* monoclinic Ir2In5 (001) (space group C2/c), 11.4 Å film: LDA workfunction 4.15 eV
* orthorhombic Sr2Ba3CaN2Sb2 (space group Fmmm): r²SCAN bulk modulus 46 GPa
* orthorhombic Ti5Ir6Zn (space group Immm): LDA density of states within about 0.4 eV of the Fermi energy 0.702 states/eV per atom
* tetragonal Mg8Bi (101) (space group I4/mmm), 12.1 Å film: r²SCAN workfunction 3.55 eV
* Hf4ZnGa (space group P4/mcc): AM05 density of states within about 0.4 eV of the Fermi energy 1.078 states/eV per atom
* Ga2AlN2P (space group P63mc), Si substituting for P, 1 in 6: optB88-vdW density of states within about 0.4 eV of the Fermi energy 0.073 states/eV per atom
* orthorhombic ZrNb2C3 (010) (space group Immm), 4.5 Å film: HSE density of states within about 0.2 eV of the Fermi energy 0.305 states/eV per atom
* hexagonal Y3NiSn5 (10-10) (space group P-62m), 13.3 Å film: LDA (remark: doubtful: it includes the strain energy of another functional's geometry) surface energy σ 0.72 J/m^2